Calculated properties

Compound  Space group  Functional  Result
FePtBe2  No. 139  r²SCAN  formation energy -0.4 eV/atom
Cs2Ag2HfTe4  No. 21  r2SCAN+rVV10  formation energy -0.9 eV/atom
Co3V3O8  R-3m  r²SCAN  density 5.25 g/cm³
Rb5Fe3Cl12  No. 42  r2SCAN+U+rVV10  largest atomic moment 4.01 μB; magnetisation 0.00 T; lead of parallel spins over the best other order -89 meV per magnetic atom
RbCuCrF6  C2  a test of r2SCAN+rVV10's magnetic order (no splitting calculated)  mean altermagnetic splitting in HSE06 0.000 eV
MgIn3  No. 139  PBE  density 6.01 g/cm³; energy above competing phases 4 meV/atom; cohesive energy 2.15 eV/atom; states at Fermi level 0.41 per eV per atom
MnAsO4  No. 15  r²SCAN  spin polarisation of a current along its best direction 0.0 %; largest altermagnetic splitting 0.00 eV; mean altermagnetic splitting 0.000 eV; lead of the best altermagnetic order over the best other -8.2 meV per magnetic atom
TlSrF3  No. 161  r2SCAN+rVV10  bulk modulus 33 GPa